According to GGA-PBE, a neutral Sb-on-As antisite in In4Sb3As in P-43m (32-atom cell) has a mean radial displacement of the defect's first coordination shell (positive outward) of 0.143 angstrom and a maximum change in position of a host atom of 0.143 angstrom.

At the LDA level, a neutral antimony-site vacancy (V(Sb)) in AlInPSb in R3m (28-atom cell) shows a mean radial displacement of the defect's first coordination shell (positive outward) of -0.311 angstrom and a maximum change in position of a host atom of 0.660 angstrom.

At the r²SCAN level, a neutral Pb vacancy in SnPb2Si3Ge6 in P31m (36-atom cell) shows a mean radial displacement of the defect's first coordination shell (positive outward) of -0.601 angstrom and a maximum change in position of a host atom of 0.732 angstrom.

At the r²SCAN level, a neutral carbon-site vacancy (V(C)) (site 4 of 6) in C₂HfSi in P3m1 (36-atom cell) shows a mean radial displacement of the defect's first coordination shell (positive outward) of -0.068 angstrom and a maximum change in position of a host atom of 0.087 angstrom.

At the GGA-PBEsol level, a neutral Sr vacancy in SrTiO3 in Amm2 (40-atom cell) shows a mean radial displacement of the defect's first coordination shell (positive outward) of 0.081 angstrom and a maximum change in position of a host atom of 0.121 angstrom.

At the r²SCAN level, a neutral silicon-site vacancy (V(Si)) (site 3 of 4) in Pt₃Si₄Ti in Pm (32-atom cell) shows a mean radial displacement of the defect's first coordination shell (positive outward) of -0.050 angstrom and a maximum change in position of a host atom of 0.287 angstrom.

According to GGA-PBEsol, a neutral tungsten-site vacancy (V(W)) in N₂TaW in Imm2 (32-atom cell) has a mean radial displacement of the defect's first coordination shell (positive outward) of 0.077 angstrom and a maximum change in position of a host atom of 0.112 angstrom.

At the PBE+D3(BJ) level, a neutral tellurium-site vacancy (V(Te)) (next to 3 Bi) in BiSbSeTe₂ in R3m (35-atom cell) shows a mean radial displacement of the defect's first coordination shell (positive outward) of -0.189 angstrom and a maximum change in position of a host atom of 0.236 angstrom.

At the GGA-PBEsol level, a neutral carbon-site vacancy (V(C)) in rock-salt zirconium carbide (32-atom cell) shows a mean radial displacement of the defect's first coordination shell (positive outward) of 0.078 angstrom and a maximum change in position of a host atom of 0.078 angstrom.

At the PBE+D3(BJ) level, a neutral zirconium-site vacancy (V(Zr)) in Hf₂Se₆Zr in P-3m1 (36-atom cell) shows a mean radial displacement of the defect's first coordination shell (positive outward) of -0.099 angstrom and a maximum change in position of a host atom of 0.115 angstrom.

At the GGA-PBEsol level, a neutral ruthenium-on-molybdenum antisite (Ru(Mo)) in MoRu in P-6m2 (under +1.6% of biaxial strain in the (0001) plane, 36-atom cell) shows a mean radial displacement of the defect's first coordination shell (positive outward) of -0.021 angstrom and a maximum change in position of a host atom of 0.025 angstrom.

At the r²SCAN level, a neutral Ti vacancy in HfZrTiN3 in P3m1 (24-atom cell) shows a mean radial displacement of the defect's first coordination shell (positive outward) of 0.102 angstrom and a maximum change in position of a host atom of 0.107 angstrom.